| compound | case | functional | remark | base-10 logarithm of the reaction rate in s⁻¹ per unoccupied site, starting from the gaseous reactant at 1 Torr and 25 °C | base-10 logarithm of the reaction rate in s⁻¹ per unoccupied site, starting from the gaseous reactant at 1 Torr and 250 °C | base-10 logarithm of the reaction rate in s⁻¹ per unoccupied site, starting from the gaseous reactant at 1 Torr and 600 °C | log10 k (k in s⁻¹, reaction from the adsorbed state, 25 °C) | log10 k (k in s⁻¹, reaction from the adsorbed state, 250 °C) | log10 k (k in s⁻¹, reaction from the adsorbed state, 600 °C) |
|---|---|---|---|---|---|---|---|---|---|
| α-cristobalite SiO2 (101) slab, NH2 coverage 4.9 nm⁻² | etch step (*O)2SiF2 + HF(g) → (*O)SiF3 + *OH (HF breaking the Si-O back bond; once the site has reacted with 1 HF), periodic slab with a lateral area of 1.63 nm² | transition-state theory on HSE06-D3(BJ)//r2SCAN+rVV10 with a ωB97M-V cluster correction | r2SCAN+rVV10 missed its lab check on barriers; the surface is metastable, as it has a lower form | -11.6 | -5.9 | -2.8 | -10.7 | -0.9 | 4.3 |